Computed values

LaNi$_2$Si$_2$N (space group I4/mmm, #139)
functional: r²SCAN
bulk resistivity times mean free path along the axis where the product is largest: 21.8 ×10⁻¹⁶ Ω m²

Au$_6$AlGe (space group I4/mmm, #139)
functional: r²SCAN
bulk resistivity times mean free path along the axis where the product is largest: 14.3 ×10⁻¹⁶ Ω m²

Y$_5$ZrRh$_6$ (space group Immm, #71)
functional: r²SCAN
bulk resistivity times mean free path along the axis where the product is largest: 15.1 ×10⁻¹⁶ Ω m²

Ba$_2$LaYSe$_4$ (space group P2/m, #10)
functional: r2SCAN+rVV10
bulk resistivity times mean free path along the axis where the product is largest: 23.3 ×10⁻¹⁶ Ω m²

Y$_2$Cu$_3$AgAl$_4$ (space group P-4m2, #115)
functional: r²SCAN
bulk resistivity times mean free path along the axis where the product is largest: 15.0 ×10⁻¹⁶ Ω m²

Nb$_2$RhAu (space group P4/mmm, #123)
functional: r²SCAN
bulk resistivity times mean free path along the axis where the product is largest: 11.4 ×10⁻¹⁶ Ω m²

Ta$_5$CrRu$_4$ (space group P4/mmm, #123)
functional: r²SCAN
bulk resistivity times mean free path along the axis where the product is largest: 37.0 ×10⁻¹⁶ Ω m²
spin polarization of the current: -3 %

NbV$_2$Fe$_3$ (space group P4/mmm, #123)
functional: r²SCAN
bulk resistivity times mean free path along the axis where the product is largest: 16.5 ×10⁻¹⁶ Ω m²
spin polarization of the current: 37 %